- aqueous cleavage of the Ti-N bond of Ti(NH2)3-NHTi(NH2)3 (a cluster model of a nitrogen-rich nitride of Ti) by OH⁻, reactants plus 3 explicit H2O, etchant conc. 1 M, hydrolysis route: ωB97M-V/C-PCM//B3LYP-D4 (remark: this method missed its lab check; the change with temperature is unreliable; the metal has fewer neighbors than in many solids, so may react far more easily than its film; the metal may hold too few waters; ωB97M-V's barriers on metals are below measured ones; forms with a further bridge, which can be much lower, were left out) log10 of the Eyring rate constant per bond (s⁻¹) at 80 °C and 1 M etchant 7.8
- the aqueous cleavage of the B-O bond of B(OH)2-OSi(OH)3 (a cluster model of borosilicate glass) by HO2⁻ (keeping its O-O bond), 3 further explicit waters, etchant at 1 mol/L, associative path: r²SCAN-D4/SMD//B3LYP-D4 (remark: this method missed its lab check; the change with temperature is unreliable) log10 of the Eyring rate constant per bond (s⁻¹) at 80 °C and 1 M etchant 6.0
- splitting of the Si–Si linkage in SiH(SiH3)2-SiH3 (a molecular model of silicon) by the combined action of HF and ethanoic acid in water, 3 additional explicit water molecules, 1 M preassociated etchant, associative pathway: ωB97M-V/C-PCM//B3LYP-D4 (remark: this method missed its lab check; the change with temperature is unreliable) log10 of the per-bond transition state theory rate in s⁻¹ at 80 °C with 1 M preformed etchant complex -8.7
- reaction in which H2O2 oxidizes the Ge–Si bond of Ge(OSiH3)2(SiH3)-SiH3, a molecular model of SiGe underneath its native oxide, in water, 1 M etchant, +3 explicit H2O, multi-step oxidation: PBE0-D3(BJ)/SMD//B3LYP-D4 (remark: this method missed its lab check; the change with temperature is unreliable; ωB97M-V's barriers for Ge and SiGe are far above those from measured etch rates) log10 of the Eyring rate constant per bond (s⁻¹) at 80 °C and 1 M etchant -2.0
- aqueous reaction in which water, with the help of ethane-1,2-diamine, splits the Si–C bond of Si(OSiH3)3–CH3 (a cluster model of a low-dielectric-constant organosilicate), with 3 extra explicit water molecules and 1 M etchant, via an associative route: r²SCAN-D4/SMD//B3LYP-D4 (remark: this method missed its lab check; the change with temperature is unreliable) log10 of the Eyring rate constant per bond (s⁻¹) at 80 °C and 1 M etchant -10.6
- F⁻-induced Ge–O bond scission in the GeO2 model cluster GeCl(OH)2-OGeH3 in water, with 3 extra explicit water molecules and 1 M etchant, via an associative route: LC-ωPBE-D3(BJ)/SMD//B3LYP-D4 (remark: this method missed its lab check; the change with temperature is unreliable) log10 of the Eyring rate constant per bond (s⁻¹) at 80 °C and 1 M etchant 1.4
- Si–Ge oxidation by HO2⁻(aq) in SiGe modeled as the Si(GeH3)F2-GeH3 cluster, 1 M etchant, +3 explicit H2O, multi-step oxidation: r²SCAN-D4/SMD//B3LYP-D4 (remark: this method missed its lab check; the change with temperature is unreliable; another path, with a much lower barrier, may be taken instead; ωB97M-V's barriers for Ge and SiGe are far above those from measured etch rates) log10 of the Eyring rate constant per bond (s⁻¹) at 80 °C and 1 M etchant 8.1
- Si-H cleavage by HF(aq) in SiF3-H, with 3 extra explicit water molecules and 1 M etchant, via an associative route: PBE0-D3(BJ)/SMD//B3LYP-D4 (remark: this method missed its lab check; the change with temperature is unreliable) log10 of the Eyring rate constant per bond (s⁻¹) at 80 °C and 1 M etchant 4.2
- aqueous cleavage of the Si-O bond of Si(CH3)2(CH2OC(O)(C(CH3)(=CH2)))-OCH2CH3 by acid hydrolysis with H3O⁺, with 3 extra explicit water molecules and 1 M etchant, via an associative route: LC-ωPBE-D3(BJ)/SMD//B3LYP-D4 (remark: this method missed its lab check; the change with temperature is unreliable) log10 of the Eyring rate constant per bond (s⁻¹) at 80 °C and 1 M etchant 0.9, log10 of the Eyring rate constant per bond (s⁻¹) at 160 °C and 1 M etchant 1.2
- aqueous Si(OSiH3)2F-OSiH3 + HCl reaction (Si–O cleavage, SiO2 cluster model), 3 additional explicit water molecules, 1 M preassociated etchant, associative pathway: ωB97M-V/C-PCM//B3LYP-D4 (remark: this method missed its lab check; the change with temperature is unreliable) log10 of the per-bond transition state theory rate in s⁻¹ at 80 °C with 1 M preformed etchant complex -2.0
- the aqueous oxidation of the Si-Si bond of Si(OH)-Si across the dimer of a nine-atom cage cut from Si(100) and capped with H (a cluster model of silicon) by HO2⁻, 3 further explicit waters, etchant at 1 mol/L, multistep oxidation: ωB97M-V/C-PCM//B3LYP-D4 (remark: this method missed its lab check; the change with temperature is unreliable) log10 of the Eyring rate constant per bond (s⁻¹) at 80 °C and 1 M etchant 7.6
- Ge–Si bond cleavage by aqueous HF2⁻ in Ge(OSiH3)3-SiH3 (a cluster model of SiGe beneath its native oxide), with 3 extra explicit water molecules and 1 M etchant, via an associative route: ωB97M-V/C-PCM//B3LYP-D4 (remark: this method missed its lab check; the change with temperature is unreliable; B3LYP-D4 and ωB97M-V disagree, so the saddle may be misplaced; ωB97M-V's barriers for Ge and SiGe are far above those from measured etch rates) log10 of the Eyring rate constant per bond (s⁻¹) at 80 °C and 1 M etchant -14.2
- HF-assisted hydrolysis of the Si–F bond in Si(OH)2F-F in aqueous solution, with 3 extra explicit water molecules and 1 M etchant, via an associative route: ωB97M-V/C-PCM//B3LYP-D4 (remark: this method missed its lab check; the change with temperature is unreliable) log10 of the Eyring rate constant per bond (s⁻¹) at 80 °C and 1 M etchant 0.9
- Ga-O bond-breaking step in the aqueous HF etching of In, Ga, Zn or Sn oxide (e.g. IGZO or ITO, modeled by the Ga(OH)2(H2O)-OIn(OH)2(H2O) cluster), 3 additional explicit waters, etchant concentration 1 mol/L, via initial coordination of the entering group to the metal: LC-ωPBE-D3(BJ)/SMD//B3LYP-D4 (remark: this method missed its lab check; the change with temperature is unreliable; the metal has fewer neighbors than in many solids, so may react far more easily than its film; the metal may hold too few waters; ωB97M-V's barriers on metals are below measured ones; forms with a further bridge, which can be much lower, were left out) log10 of the Eyring rate constant per bond (s⁻¹) at 80 °C and 1 M etchant 8.2
- the aqueous cleavage of the W-O bond of WO2(OH)-OWO2OH (a cluster model of WO3) by OH⁻, 3 further explicit waters, etchant at 1 mol/L, hydrolysis: PBE0-D3(BJ)/SMD//B3LYP-D4 (remark: this method missed its lab check; the change with temperature is unreliable; the metal has fewer neighbors than in many solids, so may react far more easily than its film; the metal may hold too few waters; ωB97M-V's barriers on metals are below measured ones; forms with a further bridge, which can be much lower, were left out) log10 of the Eyring rate constant per bond (s⁻¹) at 80 °C and 1 M etchant 8.0
- aqueous oxidation of the Ge-Si bond of GeH2(SiH3)-SiH3 (a cluster model of SiGe) by peracetic acid with HF, extra explicit H2O: 3, etchant: 1 M and preassociated, oxidation: single-step: r²SCAN-D4/SMD//B3LYP-D4 (remark: this method missed its lab check; the change with temperature is unreliable; ωB97M-V's barriers for Ge and SiGe are far above those from measured etch rates) log10 of the per-bond transition state theory rate in s⁻¹ at 80 °C with 1 M preformed etchant complex 0.9